Calculated properties

Formula, Symmetry, System, Method, Calculated band gap Eg [eV]
F1 S1 Sc1, "P4/nmm, #129", in the YSF lattice, hybrid DFT (HSE06), 1.93